First-principles data

Compound, Space group, Method, Result
Hf2TiSnC4, P3m1, PBEsol on HSE06 bands + spin-orbit coupling, "isotropic average of the electron mobility at T = 300 K 128.8 cm²/(V s); electron mobility (⊥ c, 300 K) 84.59 cm²/(V s); μn (∥ c, T = 300 K) 217.3 cm²/(V s)"
CaSrSb, I4/mmm, r²SCAN, G_Hill 24.11 GPa; aggregate Young's modulus Y (VRH) 57.38 GPa; C11 55.72 GPa; C12 7.05 GPa; C13 17.79 GPa; C33 94.41 GPa
Mn2PtNi9, P-3m1, HSE12, volume 12.3 A^3/atom
Co3Ga2Ge, Cmmm, vdW-DF2, volume 13.2 A^3/atom